First-principles data

Compound, Case, Method, Remark, Quadrupole coupling C_Q of ¹¹⁵In [MHz], Field-gradient asymmetry η
a-In-Zn-O (cation ratio In:Zn = 5:1), "In atom (bonded to 5 O; 3.76 Å from the defect) at an O vacancy (charge 0; the missing O was bonded to 4 In; nearest metals In at 1.9 Å, In at 2.3 Å, In at 2.5 Å, In at 2.7 Å and Zn at 3.1 Å)", r2SCAN, "such values missed their lab check, which had only other elements; a learned potential made the glass; it may ionize in a larger cell", -116, 0.30